According to r2SCAN, Cd<sub>4</sub>NiCa<sub>5</sub> (No. 2) has a crystallographic density D<sub>x</sub> of 4.22 g cm⁻³, an energy relative to competing phases of 68 meV/atom, an atomization energy per atom of 2.19 eV atom⁻¹ and a density of states at the Fermi energy of 0.75 per eV per atom.
At the r2SCAN level, boron triiodide (No. 176) shows a crystallographic density D<sub>x</sub> of 3.82 g cm⁻³ and an atomization energy per atom of 2.58 eV atom⁻¹. In the lab, it shows a density of 3.96 g/cm³ (298 K) and a cohesive energy of 2.38 eV per atom (heats of formation).
At the PBE level, Co<sub>2</sub>LaAs<sub>2</sub> (No. 139) shows a crystallographic density D<sub>x</sub> of 7.74 g cm⁻³, an energy relative to competing phases of -6 meV/atom, an atomization energy per atom of 4.79 eV atom⁻¹ and a density of states at the Fermi energy of 0.59 per eV per atom.
At the r2SCAN+rVV10 level, strontium metavanadate (No. 12) shows a crystallographic density D<sub>x</sub> of 3.53 g cm⁻³, an energy relative to competing phases of 55 meV/atom and an atomization energy per atom of 6.02 eV atom⁻¹.
According to r2SCAN, Sr2ScNbO6 (P21/c) has a crystallographic density D<sub>x</sub> of 5.19 g cm⁻³ and an atomization energy per atom of 6.53 eV atom⁻¹.
At the r2SCAN+rVV10 level, GaCuKF<sub>6</sub> (No. 129) shows a crystallographic density D<sub>x</sub> of 3.94 g cm⁻³ and an atomization energy per atom of 4.11 eV atom⁻¹.
According to r2SCAN, CuPtSc (No. 129) has a crystallographic density D<sub>x</sub> of 10.14 g cm⁻³, an atomization energy per atom of 5.38 eV atom⁻¹ and a density of states at the Fermi energy of 0.407 per eV per atom.
At the r2SCAN+rVV10 level, ScRbCs<sub>2</sub>Br<sub>6</sub> (No. 225) shows a crystallographic density D<sub>x</sub> of 3.73 g cm⁻³, an energy relative to competing phases of 36 meV/atom and an atomization energy per atom of 3.57 eV atom⁻¹.